Simulation summary

compound; space group; case; functional; remark; surface energy σ [J m-2]
orthorhombic ordered FrBr0.8I0.2; No. 71; (100) surface plane, 5.2 Å film; r2SCAN; -; 0.15
tetragonal Cu2PSe4; No. 121; (101) surface plane, 14.5 Å film; LDA; doubtful: it includes the strain energy of another functional's geometry; 0.39
double perovskite MgLa2ZrO6; -; (010) surface plane, 8.6 Å film; WC; doubtful: it includes the strain energy of another functional's geometry; 1.31
Mg6Pt2Ag; P-3m1; (10-10) surface, 8.0 Å film; HSE06; doubtful: it includes the strain energy of another functional's geometry; 1.07
YCo2P2; P4/nmm; (100) surface, 5.8 Å film; r2SCAN; -; 1.57
UPb2TeO8; P21/c; (001) surface, 4.0 Å film; PBEsol; -; 0.64
rhombohedral Fe5Pt; No. 166; (11-20) surface plane, 7.7 Å film; r2SCAN; not the ground state; 0.51
tetragonal Rh4InSn6; No. 121; (001) surface plane, 14.5 Å film; MACE-MPA-0 (machine-learned potential); -; 0.87
L21 VNi2Al; -; (110) surface plane, 8.1 Å film; MACE-MPA-0 (machine-learned potential); -; 1.76
tetragonal CsRh2As2; No. 139; (101) surface plane, 7.7 Å film; PET-OMat-S (machine-learned potential); -; 0.65
Ta5Mn4Fe; P4/mmm; (110) surface, 8.6 Å film; HSE06; doubtful: it includes the strain energy of another functional's geometry; 2.73
tetragonal Hf4CuZn3; No. 123; (110) surface plane, 4.6 Å film; r2SCAN+D3(BJ); -; 2.18
CsRbO; R3m; (11-20) surface, 6.2 Å film; SevenNet-l3i5 (machine-learned potential); -; 0.26
NbNi2Al; P4/mmm; (110) surface, 5.9 Å film; r2SCAN+rVV10; -; 2.39
tetragonal CaNiAsN; No. 129; (100) surface plane, 7.3 Å film; LDA; doubtful: it includes the strain energy of another functional's geometry; 1.39
Sc6Se2S3; C2/m; (010) surface, 11.0 Å film; HSE06; doubtful: it includes the strain energy of another functional's geometry; 0.99
tetragonal Y3Co2Zn; No. 123; (110) surface plane, 7.1 Å film; PBEsol; -; 1.32
tetragonal Zr2Ta2Rh; No. 139; (101) surface plane, 6.5 Å film; r2SCAN; -; 2.27
tetragonal Fe5Co2Pt2Ni; No. 99; (110) surface plane, 7.6 Å film; r2SCAN+rVV10; doubtful: it includes the strain energy of another functional's geometry; 2.64
Sc5Sb4S; I4/mmm; (110) surface, 11.4 Å film; r2SCAN+SOC; doubtful: it includes the strain energy of another functional's geometry; 0.48
trigonal CoAl; No. 156; (11-20) surface plane, 8.0 Å film; PET-OMat-S (machine-learned potential); -; 1.61
trigonal SrPt2CuSi2; No. 164; (10-10) surface plane, 7.2 Å film; r2SCAN+SOC; doubtful: it includes the strain energy of another functional's geometry; 1.64
orthorhombic W7Ag; No. 65; (010) surface plane, 4.4 Å film; vdW-DF3-opt1; doubtful: it includes the strain energy of another functional's geometry; 2.91
tetragonal LaPt2Zn2; No. 139; (100) surface plane, 4.0 Å film; PET-OMAD-S (machine-learned potential); -; 1.12
monoclinic Ga2Ge2O7; No. 14; (010) surface plane, 14.6 Å film; r2SCAN; -; 1.07
monoclinic IrBiP; No. 14; (001) surface plane, 8.8 Å film; r2SCAN; -; 1.16
tetragonal BaCo6As4; No. 139; (101) surface plane, 7.4 Å film; PBEsol; -; 1.53
Zr3TiVN5; Imm2; (010) surface, 6.7 Å film; MACE-MPA-0 (machine-learned potential); not the ground state; 1.39
cubic LiMgPtSb; No. 216; (110) surface plane, 6.9 Å film; HSE06; doubtful: it includes the strain energy of another functional's geometry; 0.54
hexagonal RuO3; No. 182; (11-20) surface plane, 4.7 Å film; r2SCAN; -; 0.71
RhPdBi4; P4/mmm; (101) surface, 3.9 Å film; PET-MAD-S 1.6 (machine-learned potential); -; 0.46
tetragonal Sc5Ag4Zn; No. 123; (101) surface plane, 13.2 Å film; r2SCAN; -; 1.50